methylated amorphous SiO2 (a model of SiOCH), with 2.8 Si-CH3 and 1.4 OH per nm², reaction O-H* + Si2H6 → O-SiH2(SiH3)* + H2, 1.45 nm² cell by r2SCAN+rVV10 (remark: one patch of a glass that a learned potential made; the slab may have a lower form) → Bader charge of the reacting O atom at the transition state -1.55 e, Bader charge of the reacting Si atom at the transition state 2.20 e
amorphous HfO₂ with 6.7 OH per 100 Å² of surface, reaction O-H* + Hf(MeCp)2Me2 → O-Hf(MeCp)2Me* + CH4 (Hf(MeCp)2Me2 = dimethylbis(methylcyclopentadienyl)hafnium) at a full inhibitor layer of bis(dimethylamino)dimethylsilane (bound by SiMe2(NMe2)2 + H* → SiC4H12N* + C2H7N; 1.7 per nm²), 1.19 nm² cell by r2SCAN+rVV10 (remark: one patch of a glass that a learned potential made) → Bader charge of the reacting O atom at the transition state -1.30 e, Bader charge of the reacting H atom at the transition state 0.45 e, Bader charge of the reacting Hf atom at the transition state 2.23 e, Bader charge of the reacting C atom at the transition state -0.44 e
amorphous Al2O3 with 7.2 OH per nm², reaction SiMe2(nOct)(NMe2) → SiMe2(nOct)* + NMe2* (SiMe2(nOct)(NMe2) = (dimethylamino)dimethyl(octyl)silane), 2.22 nm² cell by r2SCAN+rVV10 (remark: one patch of a glass that a learned potential made; the slab has a lower form) → Bader charge of the reacting O atom at the transition state -1.55 e, Bader charge of the reacting Al atom at the transition state 2.56 e, Bader charge of the reacting Si atom at the transition state 2.95 e, Bader charge of the reacting N atom at the transition state -1.48 e